DFT-r2SCAN run on monoclinic In5P2As2Sb (space group Cm), +1.6% uniaxial strain along [100], other dimensions held finished: elastic strain energy = 2.437 meV/atom, uniaxial stress (tension positive) = 1.681 GPa
r2SCAN+SOC run on orthorhombic In3AlP2Sb2 (space group Pmm2) finished: E_form = -0.30 eV/atom
PET-OMat-S (machine-learned potential) run on rhombohedral Zn4SSeTe2 (space group R3m) finished: mean atomic volume = 25.7 Å³/atom
optB88-vdW run on RbKCaPbO4 (space group P2/m) finished: hole eff. mass (directional harmonic avg.) = 1.421 m_0, E_mix (ref. K2CaPbO4 and Rb2CaPbO4, both P2/m) = 17.13 meV/atom
SevenNet-l3i5 (machine-learned potential) run on Rb2AuI (space group R-3m) finished: stiffness matrix element C44 = 6.39 GPa, VRH Poisson's ratio = 0.359, speed of sound (longitudinal, polycrystalline) = 1.827 km s⁻¹, transverse elastic wave velocity in the polycrystal = 0.857 km s⁻¹, elastic-constant Debye temperature TD = 78.66 K
DFT-PBEsol run on MoRuCu (space group I4mm), on the lattice of TaRuCu finished: ρλ perpendicular to the c-axis = 9.980 10⁻¹⁶ Ω m², ρλ figure of merit for c-axis transport = 12.88 10⁻¹⁶ Ω m²
DFT-PBEsol run on tetragonal Sc2RuCo (space group P4/mmm) finished: mean density of states in a window of roughly ±0.2 eV centred on EF = 0.622 states/eV per atom, ⟨vF⟩ = 4.009 10⁵ m/s, G_Hill = 65.39 GPa, Hill Young's modulus EH = 170.2 GPa, stiffness matrix element C11 = 258.8 GPa, stiffness matrix element C12 = 86.29 GPa
LC-ωPBE run on trigonal TiSi3C4 (space group P3m1) finished: computed bandgap energy = 6.17 eV
PBEsol+SOC run on tetragonal dimanganese arsenide (space group P4/nmm) finished: mean density of states in a window of roughly ±0.2 eV centred on EF = 1.009 states/eV per atom, maximum local spin moment = 3.463 μ_B, largest magnitude of the atomic orbital moment μL = 0.019 μ_B [lab value: ordered moment 3.7 μB (tetragonal, powder, for Mn, Mn(I) site, neutron diffraction)]
MACE-MPA-0 (machine-learned potential) run on GaAlB2P4 (space group Pm), -0.8% biaxial strain in the (100) plane finished: lowest zone-center optical phonon frequency (negative if imaginary) = 65.03 cm⁻¹
MACE-MPA-0 (machine-learned potential) run on MoTa2W3 (space group P2/m) (remark: without LO-TO splitting) finished: highest-frequency Γ mode without LO–TO splitting = 219 cm⁻¹
BLYP run on α-boron finished: computed bandgap energy = 1.66 eV [lab value: B (phase not stated): band gap 1.55 eV (298 K)]